Simulation summary

[PET-OMat-S (machine-learned potential)] GaAlNP in P3m1, No. 156: elastic tensor component C44 = 51.52 GPa, Poisson's ratio from the Hill-averaged bulk and shear moduli = 0.269, empirical Vickers hardness estimate = 9.157 GPa, isotropic aggregate VP = 7.098 km/s, S-wave velocity of the polycrystalline material = 3.989 km/s, Debye temperature ΘD from the average sound velocity = 530.8 K
[MACE-MPA-0 (machine-learned potential)] Ga4Al2SbAs5 in P3m1: elastic tensor component C44 = 25.23 GPa, Poisson's ratio from the Hill-averaged bulk and shear moduli = 0.298, empirical Vickers hardness estimate = 4.589 GPa, isotropic aggregate VP = 4.753 km/s, S-wave velocity of the polycrystalline material = 2.549 km/s, Debye temperature ΘD from the average sound velocity = 291.6 K
[MACE-MPA-0 (machine-learned potential)] LaTiSO6 in P312, No. 149: elastic tensor component C44 = 55.70 GPa
[MACE-MPA-0 (machine-learned potential)] RuIr3O8 in R-3, No. 148: elastic tensor component C44 = 117.0 GPa